reaction Ir(hfac)(CO)* → Ir(hfac)* + CO* on Ir(100), hfac: hexafluoroacetylacetonate / RPBE//rev-vdW-DF2 (remark: a bond is so stretched that an adsorbate may be little more than its pieces; the barrier may be far too high, as the path may not begin at the reactant's lowest pose) / activation barrier relative to the adsorbed reactant 0.43 eV
beta-Si3N4 [P63/m], Hf on Si's site next to a vacancy of N, on the N site with 3 Si neighbours at a mean 1.73 Å, net spin 1 μB at charge 0 and 0 μB at charge -1 / DD-r2SCAN (remark: such values missed their lab check) / emission FWHM at 0 K for electron capture in charge state 0 0.54 eV / emission FWHM at 0 K for hole capture in charge state -1 0.53 eV
beryllium and tin co-doped AlN, hexagonal BN-like polymorph with planarity enforced, 8.33% and 8.33% of cation sites respectively, stress-free, one quasi-random Al40Be4Sn4N48 cell / r2SCAN+rVV10 (remark: the same calculation in HSE06 missed its lab check) / computed band gap (counting any defect levels) 2.57 eV
Pb-substituted Ruddlesden-Popper Sr₅Ti₄O₁₃ (2 Pb on Sr sites per 2 f.u.), lowest arrangement found, stress-free, space group P-1 / r2SCAN+rVV10 (remark: not checked against measurements) / effective coordination number of Pb 6.1 / Δr_max(Pb) from the ideal site 0.15 angstrom / average length of the bonds to titanium 1.950 angstrom / length of the shortest bond to any titanium atom 1.849 angstrom / effective coordination number of Ti 5.9 / Δr_max(Ti) from the ideal site 0.05 angstrom
α-AlF₃(01-12) at the pentacoordinated surface site, reaction Al* + 3 F* + 2 Hdmae(g) → Al vacancy + AlF(dmae)2(g) + 2 HF(g) (dmae = 2-dimethylaminoethoxide) at a top Al atom (originally bonded to 5 F), 1.92 nm² cell / rev-vdW-DF2//r2SCAN+rVV10 (remark: r2SCAN+rVV10 missed its lab check on which materials etch) / overall ΔE per removed atom 3.89 eV
amorphous HfAl2O5, one N2 molecule, at one cell's bottleneck, in a ring of 4 Al, 2 Hf and 6 O atoms, centred 1.58 Å from the nearest atom of the undisturbed glass, closest contact N to O 2.06 Å / r2SCAN+rVV10 (remark: a learned potential made the glass; bonds of the glass change; for the intact gas, which may also react with the glass; the gas is partly an ion, which semilocal DFT favours; one of the path's saddles is unconfirmed, so the barrier may be too low; a lower path may be missing) / hop distance over the barrier 2.4 angstrom / largest shift in position of a glass atom from before to after the hop 1.9 angstrom / energy barrier for that single jump from its higher-energy side at coarser settings 0.94 eV / E_TS − E(deeper site) for that single hop at coarser settings 1.25 eV
•Ge≡Ge3 defect near the GeO₂/Ge(001) interface, 1.5 Å into the Ge from interface 2, total charge -1, reaction: Ge-H → bare Ge + H in a nearby bond / r²SCAN (remark: one path at one site in one model; the bonds that change differ from those named; the products have a lower arrangement; not checked against measurements) / energy of the final state relative to the neutral passivated site alone and an electron at the conduction edge of Ge 1.41 eV
cubic gallium phosphide, Hᵢ-N(P) pair, charge +1, C3v symmetry, local vibrational mode: the 3rd highest of 4, 2-fold degenerate / PBEsol at r2SCAN's lattice / harmonic vibrational frequency (64-site supercell, single k-point) 445 1/cm
aqueous oxidation of the Si-Si bond of SiH2(NH2)-SiH3 (a cluster model of silicon-rich nitride) by H2O2, 3 further explicit waters, etchant at 1 mol/L, multistep oxidation / ωB97M-V/SMD//B3LYP-D4 (remark: this method missed its lab check; probably too high, as this functional overestimates saddles with a long O-O bond) / electronic energy of the third transition state relative to the separated reactants (2 Si-O bonds form, Si-Si breaks and O-O breaks) -7.3 kJ/mol
α-cristobalite SiO₂(101) with a single-silanol density of 4.9 nm⁻², band of the O-H stretch of weakly hydrogen-bonded OH bonded to Si (the lower in wavenumber of 2 such; one mode per cell) at the reacting site before the step Hf-O-H* + TiCl4 → Hf-O-TiCl3* + HCl (earlier: HfCl4 binds at O-H and loses Cl as HCl, then H2O replaces the grafted group's Cl with OH, releasing HCl (three times)), 1.6 nm² cell / rev-vdW-DF2 (remark: not checked against measurements) / I_IR per cell (E ⊥ surface) 15 km/mol
gaseous LaCl3(NMe3), name: trichloro(trimethylamine)lanthanum / ωB97M-V//ωB97X-D3(BJ) / N 2p component of the MO emptied upon vertical ionization 44 % / Cl 3p component of the MO emptied upon vertical ionization 23 % / H 1s component of the MO emptied upon vertical ionization 17 % / C 2p component of the MO emptied upon vertical ionization 7 % / root-mean-square radius of the orbital emptied on vertical ionisation 2.3 angstrom
zinc blende gallium antimonide, point defect Cu(Ga), in its lowest form at each charge / HSE (remark: not checked against measurements) / shift of the defect formation energy on -1.5% hydrostatic volume change, q = -1, Fermi level pinned at the valence band maximum -42 meV / shift of the defect formation energy on +1.5% hydrostatic volume change, q = -1, Fermi level pinned at the valence band maximum 38 meV / ΔE_f at -2% biaxial strain in the (001) plane, lowest-energy defect orientation, q = -1, E_F = E_VBM -223 meV / ΔE_f at +2% biaxial strain in the (001) plane, lowest-energy defect orientation, q = -1, E_F = E_VBM -180 meV / E_form(ε = -1%) − E_form(ε = 0), uniaxial σ ∥ [110], q = -1, E_F = E_V, lowest-energy orientation -127 meV / E_form(ε = +1%) − E_form(ε = 0), uniaxial σ ∥ [110], q = -1, E_F = E_V, lowest-energy orientation -42 meV
titanium diboride [P6/mmm, no. 191], diffusion of interstitial Sn / RPBE on r2SCAN geometries (remark: not checked against measurements) / energy cost of the true interstitial over the most stable form, where it replaces a host atom on its site 2.54 eV
Si-Si back-bond oxidation of edge SiH(OH)-Si on an H-saturated Si10 cluster mimicking a (100) silicon face, by H₂O₂ and F⁻ in water, 3 further explicit waters, etchant at 1 mol/L, its parts already together, multistep oxidation / ωB97M-V/C-PCM//B3LYP-D4 (remark: this method missed its lab check) / free energy of activation ΔG_act (25 °C, max. rise from reactants or any prior minimum) 58.8 kJ/mol / per-bond log10 TST rate (rate in s⁻¹) for 1 M preassociated etchant at T = 25 °C 2.5
the reaction Pt(CH3)3(Cp)* → Pt(CH3)3* + (Cp)* on Si-terminated PtSi(011) (axes b < a < c) precovered with 2.5 H per nm², 1.58 nm² cell / harmonic transition-state theory on optB88-vdW//rev-vdW-DF2 (remark: the same calculation in rev-vdW-DF2 missed its lab check on clean surfaces' barriers; the path may rise further; any barrier to entering the layer is left out; only an estimate, as no saddle converged; may be too fast, as any rise to the separated fragments isn't counted) / log10(s_r) at 300 °C, with s_r the reactive sticking coefficient without blocking by the layer -0.3
gaseous Pt(CO)3(NMe3), name: tricarbonyl(trimethylamine)platinum / ωB97M-V without VV10//ωB97X-D3(BJ) / dipole moment 4.09 D